Formula & Symmetry & System & Theory & Remark & Result \\
\hline
YSc$_3$InN$_5$ & Imm2 & - & GW (G0W0 from HSE06) & - & calculated lowest direct band-gap energy E$_{dir}$ 1.812 eV; median optical transition energy 6.262 eV \\
BaSrTl$_2$I$_6$ & R3 & +4.5% uniaxial strain along [0001], other dimensions held & r2SCAN & - & threshold energy for strong absorption (10 per micrometer) 4.182 eV; optical reflectance for 589 nm light 11.57 %; refractive index at a wavelength of 589 nm 2.031; Im(ñ) at 589 nm 0.000; refractive index at a wavelength of 193 nm 1.454; Im(ñ) at 193 nm 1.259 \\
K$_5$H$_4$Br & R$\bar{3}$m & - & PBEsol & - & ΔE$_f$ -0.53 eV atom⁻¹ \\
Sc$_4$S$_3$ & Cmmm & +3.38% shear strain between [010] and [100] & r2SCAN & - & DOS near E$_F$ (about ±0.2 eV) 0.490 states/eV per atom; energy relative to the unstrained structure 2.834 meV/atom; τ$_{shear}$ 1.403 GPa \\
MgCd$_3$Te$_4$ & Amm2 & - & vdW-DF-C09 & doubtful: it includes the strain energy of another functional's geometry & E − E(I$\bar{4}$2m ordering) -0.454 meV/atom \\
InAl$_5$P$_2$As$_4$ & P3m1 & -1.5% biaxial strain in the (0001) plane & HSE06 & - & a-axis lattice constant 3.950 angstrom; c 19.86 angstrom; mass density 3.784 g/cc; mean nearest-neighbor separation 2.418 angstrom; distance from aluminum to the closest atom in its first coordination shell 2.371 angstrom; maximum first-shell bond length around aluminum 2.454 angstrom \\
GaSBr & Amm2 & - & r²SCAN+D3(BJ) & - & calculated band gap 2.61 eV \\
Hf$_{15}$Ru & Pm$\bar{3}$m & - & PET-OMat-S (machine-learned potential) & - & lowest optical-branch frequency at the BZ center (negative for an imaginary mode) -65.10 cm⁻¹ \\
KTlInF7 & Imma & Imm2 order with 0% unlike pairs & r2SCAN & - & E − E(Amm2 ordering) -1.947 meV/atom \\
BaPb$_3$ & R$\bar{3}$m & +0.75% uniaxial strain along [0001] & r2SCAN & - & volume per atom 34.4 Å^3/atom \\
Sr$_2$PtZn & P2$_1$/m & - & PET-OMat-S (machine-learned potential) & without LO-TO splitting & highest phonon wavenumber at q = 0 (without LO–TO splitting) 154 cm⁻¹ \\
Ag$_2$CuNTe$_4$ & P$\bar{4}$2$_1$m & - & r²SCAN+SOC & - & volume per atom 25.7 Å^3/atom \\